Calculated properties

crystal & system & functional & remark & defect formation energy at charge +1, measured from the H-passivated configuration of the site [eV] & defect formation energy at charge 0, measured from the H-passivated configuration of the site [eV] & defect formation energy at charge -1, measured from the H-passivated configuration of the site [eV] \\
\hline
Si(110)/SiO$_2$ interface & Si dangling bond (backed by three Si, a centre of the Pb family) near the interface, interface 2, 0.9 Å on the Si side, Fermi level at the Si valence-band top, referenced to H$_2$ molecules & r2SCAN & one site in one model; not checked against measurements & 1.06 & 0.99 & 1.87 \\
a Si dangling bond (backed by one Ge, one O and one Si) near the interface of HfO2/SiO2 on Si0.75Ge0.25(001) strained to Si & 0.6 Å into the Si0.75Ge0.25 from interface 1, the upper (001) face of Si0.75Ge0.25 against SiO2, Fermi level at the VBM of Si0.75Ge0.25, against H2 molecules & r2SCAN & one site in one model; not checked against measurements & 1.21 & 1.21 & 2.09 \\
C dangling bond (backed by three Si, a C adatom over a second-layer C) near the interface of SiO2 on the polar faces of 4H-SiC & 0.4 Å into the amorphous SiO2 from interface 1, the Si face, (0001), of 4H-SiC against SiO2, Fermi level at the VBM of 4H-SiC, against H2 molecules & r2SCAN & one site in one model; not checked against measurements & 0.24 & 2.25 & 5.09 \\